| formula | case | theory | intrinsic atomic orbital charge on Hf [e] | intrinsic atomic orbital charge on the HPO4 ligand [e] | intrinsic atomic orbital charge on the hydroxide ligand [e] | mean intrinsic atomic orbital charge per water ligand [e] | intrinsic atomic orbital charge on the most positive H [e] |
|---|---|---|---|---|---|---|---|
| [Hf(HPO<sub>4</sub>)(OH)(H<sub>2</sub>O)<sub>4</sub>]⁺(aq) | pentagonal bipyramidal, singlet, ligand bound by 2 phosphoryl O, protonated at phosphoryl O; ligand, in any protonation state: phosphate | ωB97M-V/SMD//B3LYP-D4 with no outer waters | 1.73 | -1.27 | -0.35 | 0.22 | 0.450 |